{"compound": "B2 PdZn", "space_group": "No. 221", "method": "DFT (r2SCAN)", "4d-projected local density of states at the Fermi level per eV per palladium atom": 0.27, "3d-projected local density of states at the Fermi level per eV per zinc atom": 0.007}
{"compound": "AgCuZrSe3", "space_group": "P21/m", "method": "DFT (r2SCAN)", "V_zz at the Zr nucleus [×10²¹ V/m²]": 2.86, "EFG asymmetry parameter η at the Zr site": 0.08, "magnitude of C_Q(Zr) [MHz]": 12.2, "highest NQR transition frequency for Zr [MHz]": 3.64}
{"compound": "BaCuPdF6", "space_group": "No. 5", "method": "DFT (r2SCAN)", "bulk elastic modulus [GPa]": 58}
{"compound": "AuOF", "space_group": "No. 148", "method": "hybrid DFT (HSE06)", "calculated smallest valence-to-conduction band separation at the same k-point [eV]": 3.34, "calculated E_g^SOC [eV]": 3.24, "calculated smallest same-k valence-to-conduction gap with SOC [eV]": 3.32}
{"compound": "PbPa2O6", "space_group": "No. 164", "method": "DFT (r2SCAN)", "V_zz at the Pb nucleus [×10²¹ V/m²]": 9.37, "EFG asymmetry parameter η at the Pb site": 0.00, "V_zz at the Pa nucleus [×10²¹ V/m²]": -10.5, "EFG asymmetry parameter η at the Pa site": 0.00}
{"compound": "TaMnIrAl", "space_group": "No. 216", "method": "hybrid DFT (HSE06)", "calculated smallest valence-to-conduction band separation at the same k-point [eV]": 1.50, "calculated E_g^SOC [eV]": 0.96, "calculated smallest same-k valence-to-conduction gap with SOC [eV]": 1.38}
{"compound": "lutetium (Lu)", "space_group": "No. 194", "method": "DFT (r2SCAN)", "magnetization [T]": 0.23, "degree of spin polarisation at the Fermi energy [%]": -10}
{"compound": "NiGeP3", "space_group": "Cc", "method": "DFT (r2SCAN)", "absorptive part ε_2 of the interband dielectric function averaged from 800 to 2500 nm": 23}